Computed values

At the r2SCAN level, an O atom (bonded to 4 In; 2.85 Å from the defect) at interstitial H (charge +1; as a hydroxyl; nearest metals Zn at 2.4 Å, Zn at 2.4 Å, In at 2.6 Å, Zn at 2.8 Å and Zn at 2.9 Å) in amorphous In-Ga-Zn oxide (In:Ga:Zn = 3:1:1) (remark: such values missed their lab check; a learned potential made the glass) shows a ¹⁷O quadrupole coupling C_Q (eQV_zz/h) of 2.54 MHz and an EFG asymmetry parameter η of 0.87.
According to transition-state theory on rev-vdW-DF2//r2SCAN+rVV10, MoCl5 adsorbed on a full inhibitor layer of (dimethylamino)trimethylsilane (bound by SiMe3(NMe2) + H* → SiC3H9* + C2H7N; 3.9 per nm²), less one molecule per cell, on a-Ta2O5 (4.7 OH/nm²) (1.27 nm² cell, gas at 10 Pa) (remark: not checked against measurements; one patch of a glass that a learned potential made; the slab has a lower form; with estimated vibrations) has a common logarithm of the fraction of sites occupied by the intact molecule at equilibrium at 400 °C, disregarding reactions of -10.2.
At the PBEsol level, the point defect Ba(C) in 3C-silicon carbide (charge +4) (remark: from a small supercell, whose images affect the defect strongly) shows a Ba self-force constant (same in all directions) of 8.9 eV/Å².
According to r2SCAN, an extra Ru atom in hydrogenated amorphous silicon carbide (SiC:H) with 42% H (charge +2, mean over cells' lowest sites) (remark: the glass is a bond-switching model) has a total spin moment M_tot of 0 μB.
According to r2SCAN ΔSCF on r2SCAN+rVV10 geometries, a C atom (in C3H7Si; bonded to 3 H and C) of reacted Si(nPr)Cl3 (split into C3H7Si (on Mo) and 3 × Cl (on Mo)) on pristine molybdenum (110) substrate (coverage 0.89 per nm²) (remark: its lab check passed, but had no case like this; other products may be lower; the hole is probably overscreened in this small cell; a charge-transfer final state, so the main line may lie higher) has an E_B(C 1s) (E_F = 0, calibrated to one experimental line) of 285.18 eV.
At the LAK on r2SCAN geometries level, a Zn atom (bonded to 4 O; 3.75 Å from the defect) at an O vacancy holding one H (charge -1; as H on metal; the missing O was bonded to 2 Ga and 2 Zn; nearest metals Ga at 1.8 Å, Zn at 2.6 Å, Zn at 2.8 Å, Zn at 3.3 Å and Zn at 3.4 Å) in amorphous oxide of Ga and Zn in the atomic ratio 1:2 (remark: such values missed their lab check; a learned potential made the glass; metals trap two of the electrons, and in HSE06 such forms are almost never as stable as charge +1; includes a lasting rearrangement of the glass) shows a ⁶⁷Zn quadrupolar coupling constant C_Q of 18.7 MHz.
At the r2SCAN+rVV10 level, wurtzite AlN with Zn on 25% of the cation sites and Ge on 25% of the cation sites (stress-free, one quasi-random Al24Zn12Ge12N48 cell, single domain) (remark: not checked against measurements) shows an elastic tensor component C11 of 353 GPa, an elastic tensor component C12 of 131 GPa, an elastic tensor component C13 of 100 GPa, an elastic tensor component C33 of 380 GPa and an elastic tensor component C44 of 97 GPa.
According to PBE0-D3(BJ)//ωB97X-D3(BJ), gaseous RuCp (name: (cyclopentadienyl)ruthenium) (remark: not checked against measurements; a ground state's spin is unsure) has an EA_ad of 0.55 eV and a vertical electron detachment energy of the anion of 0.87 eV.